DFT results

With r2SCAN+U, we obtain for BaPr2NiO5 in Immm an energy offset ΔE to the next same-spin valence band of 0.19 eV. Calculations on LaMnPoO6 in C2/c with r2SCAN+U yield an energy offset ΔE to the next same-spin valence band of 0.05 eV. With r2SCAN+rVV10, we obtain for Tl2TcI4Cl2 in C2/m an energy offset ΔE to the next same-spin valence band of 0.08 eV. With r2SCAN+rVV10, we obtain for C22H30CuN4O14S2 in P-1 an energy offset ΔE to the next same-spin valence band of 0.87 eV and a ΔE to VB top of opposite spin of 0.35 eV. Calculations on RbCoF3 in Cmcm with r2SCAN+U yield an energy offset ΔE to the next same-spin valence band of 0.00 eV and a ΔE to VB top of opposite spin of 0.11 eV. Calculations on MgZn2IrO6 in R3 with DFT-r2SCAN yield an energy offset ΔE to the next same-spin valence band of 0.12 eV. With r2SCAN+U+rVV10, we obtain for CsZnVCl6 in C2 an energy offset ΔE to the next same-spin valence band of 0.05 eV. With DFT-r2SCAN, we obtain for Ac2CuSnO6 in C2/m an energy offset ΔE to the next same-spin valence band of 0.26 eV. With r2SCAN+U, we obtain for LiCuMnCl6 in P42nm an energy offset ΔE to the next same-spin valence band of 0.16 eV. Calculations on KIrF5 in C2/c with DFT-r2SCAN yield an energy offset ΔE to the next same-spin valence band of 0.00 eV. With r2SCAN+rVV10, we obtain for K4Ce3PmS8 in R-3m an energy offset ΔE to the next same-spin valence band of 0.00 eV and a ΔE to VB top of opposite spin of 2.04 eV. Calculations on Sr2FeNbO6 in P4/mmm with r2SCAN+U yield an energy offset ΔE to the next same-spin valence band of 0.45 eV. With r2SCAN+U, we obtain for Ba2FeInO5 in Imma an energy offset ΔE to the next same-spin valence band of 0.00 eV. With DFT-r2SCAN, we obtain for Yb2(SeO4)3 in P21/c an energy offset ΔE to the next same-spin valence band of 0.00 eV and a ΔE to VB top of opposite spin of 0.37 eV. Calculations on Li2AcUF8 in I-4 with r2SCAN+U yield an energy offset ΔE to the next same-spin valence band of 0.05 eV. Calculations on TlBaSrYCu2O7 in Pm with DFT-r2SCAN yield an energy offset ΔE to the next same-spin valence band of 0.12 eV. With DFT-r2SCAN, we obtain for Sr2ZnIrO6 in I4/m an energy offset ΔE to the next same-spin valence band of 0.33 eV. With DFT-r2SCAN, we obtain for Rb3HgF6 in P21/c an energy offset ΔE to the next same-spin valence band of 0.00 eV. Calculations on Rb3NbF6 in P-1 with DFT-r2SCAN yield an energy offset ΔE to the next same-spin valence band of 0.00 eV. With r2SCAN+U, we obtain for CrTa3(PO4)6 in R3 an energy offset ΔE to the next same-spin valence band of 0.00 eV and a ΔE to VB top of opposite spin of 0.83 eV. Calculations on K3CeNp2Se6 in C2/m with r2SCAN+rVV10 yield an energy offset ΔE to the next same-spin valence band of 0.15 eV and a ΔE to VB top of opposite spin of 1.71 eV. With r2SCAN+U, we obtain for NaSr3UO6 in R-3c an energy offset ΔE to the next same-spin valence band of 0.00 eV and a ΔE to VB top of opposite spin of 1.44 eV. With r2SCAN+U, we obtain for MnSiO3 in C2/c an energy offset ΔE to the next same-spin valence band of 0.18 eV. With r2SCAN+rVV10, we obtain for CmSCl in P21/c an energy offset ΔE to the next same-spin valence band of 0.06 eV.